First-principles data

Mg2CuI2Br3 in P21/m, No. 11 by r²SCAN+rVV10 => calculated electronic band gap 2.62 eV
In8Rb in I4/mmm, No. 139 by r²SCAN+rVV10 => calculated electronic band gap 0.00 eV